DFT results

| Crystal | Symmetry | Case | Functional | Computed band gap [eV] |
|---|---|---|---|---|
| Al2AsSb | P3m1 | - | GW (G0W0 from PBE) | 1.0 |
| AlB2N3 | Cm | +3.6% [010]/[100] shear strain | GW (G0W0 from PBE) | 3.8 |
| ScSbSe2Te | R3m | - | r2SCAN+rVV10 | 0.5 |
| Pb3ZrSn2O9 | Cmmm | - | HSE06@PBE | 3.8 |